First-principles data

K4AgCl5 (R-3m) by HSE → computed band-gap energy 4.4 eV
MoAuAl (I4mm) by r²SCAN → crystallographic density Dx 11.27 g/cm^3, average nearest-neighbor distance ⟨dNN⟩ 2.763 Å, cell length a 2.765 Å, c 12.33 Å, average nearest-neighbor distance at the 12-coordinate Mo site 2.821 Å